Formula; Case; Functional; Remark; Energy (enthalpy) relative to AbBcBbA BcCaCcB stacking [meV per unit cell]; Interlayer spacing d (between the facing atomic planes) [Å]
parallel bilayer of WSi2N4 in AbBcBbA AbBcBbA stacking; at 4 GPa vertical pressure, sites listed from the bottom up, capitals for anions; LDA; not checked against measurements; 132.46; 3.141